DFT results

amorphous Si3N4 film surface with NH2 and NH site densities of 4.3 and 4.3 nm⁻², respectively, reaction N-H* + MoCl5 → N-MoCl4* + HCl at a full inhibitor layer of phenol (bound by phenol → C6H5O* + H*; 1.7 per nm²), 1.16 nm² slab cell, gas phase at 10 Pa / transition-state theory on optB88-vdW//r2SCAN+rVV10 (remark: not checked against measurements; its edge-sharing tetrahedra may be unusually reactive; one patch of a glass that a learned potential made; the slab has a lower form; with estimated vibrations) / log10 of the net rate per site in s⁻¹ at 250 °C, ignoring competing reactions 3.3 / log10 of the net rate per site in s⁻¹ at 400 °C, ignoring competing reactions 3.0 / log10 of the net rate per site in s⁻¹ at 550 °C, ignoring competing reactions 2.1
Ru(0001) (clean surface), reaction Ru(tmm)(CO)3 → Ru(tmm)(CO)3* (between the inhibitors; Ru(tmm)(CO)3 = tricarbonyl(trimethylenemethane)ruthenium) at a full inhibitor layer of butylamine (bound by BuNH2 → C4H10N* + ½ H2; 2.5 per nm²), 1.57 nm² slab cell, gas phase at 10 Pa / transition-state theory on r2SCAN+rVV10 (remark: not checked against measurements; from a constrained structure, not a true saddle; the inhibitors move aside, over an unknown barrier; the top may be a constrained point on the way into the layer; the top may be too high; with estimated vibrations) / log10 of the pre-exponential factor for the reaction from the adsorbed state in s⁻¹ at 250 °C 12.8